Sr3AsN(121) surface (Pnma), 4 Sr termination above Sr, from the bulk band edges by hybrid DFT (HSE06) (remark: The ionisation energy lies outside the usual range, so it may be wrong) => ionization potential 1.95 eV
AgIn2AsS2(100) surface (I-4m2), AgIn2AsS2 termination above AgIn2AsS2, from the bulk band edges by r2SCAN+rVV10 => ionization potential 5.38 eV
chalcopyrite-ordered Ga2SbAs(101) surface, half a plane of Ga termination above Sb, from the bulk band edges by r2SCAN+rVV10 => ionization potential 4.81 eV
Ca6GeO8(100) surface (Fm-3m), Ca2GeO4 termination above O, from the bulk band edges by hybrid DFT (HSE06) => ionization potential 5.71 eV
C7H7LaN2O8 (P-1), (11-2) surface, ending in H (out of H2O2) over HO (out of H2O), H (out of H2O), H, HO2 (out of H2O2) and H, from the bulk band edges by r2SCAN+rVV10 => ionization potential 6.74 eV
lanthanum molybdenum oxide (La2MoO6) (I-42m), (102) face, O (out of LaO) termination above La (out of LaO) and O, from the bulk band edges by hybrid DFT (HSE06) => ionization potential 7.18 eV
MnB4O7(100) surface (Cmcm), O termination above B, from the bulk band edges by r2SCAN+U => ionization potential 9.21 eV
Cs2GeSe3 (C2/m), (001) surface, ending in half a plane of Se over CsGe, from the bulk band edges by r2SCAN+rVV10 => ionization potential 5.32 eV
ZnRhF6 (R-3), (01-12) surface, ending in F over 2 F, from the bulk band edges by hybrid DFT (HSE06) => ionization potential 10.34 eV
copper titanium fluoride (CuTiF6) (P-1), (100) face, half a plane of Cu termination above F, from the bulk band edges by DFT (r2SCAN) => ionization potential 8.10 eV
SrMoSiO5 (C2/c), (11-1) surface, ending in O over Mo, from the bulk band edges by r2SCAN+U => ionization potential 3.90 eV
MgAl2SiN4(110) surface (I-42m), N termination above 2 Al, from the bulk band edges by hybrid DFT (HSE06) => ionization potential 7.04 eV
Sr2Cu2ZnO2S2(101) surface (I4/mmm), S termination above Cu, from the bulk band edges by hybrid DFT (HSE06) => ionization potential 4.56 eV
Ba4Si2Te5Se3(001) surface (P1), Ba termination above Te, from the bulk band edges by r2SCAN+rVV10 => ionization potential 3.97 eV
Ba3B2N4(102) surface (P212121), half a plane of N termination above half a plane of Ba, half a plane of N and N, from the bulk band edges by hybrid DFT (HSE06) => ionization potential 4.00 eV
Bi2MnCrO6 (P1), (110) surface, ending in O over O, O and 2 Bi, from the bulk band edges by hybrid DFT (HSE06) => ionization potential 5.16 eV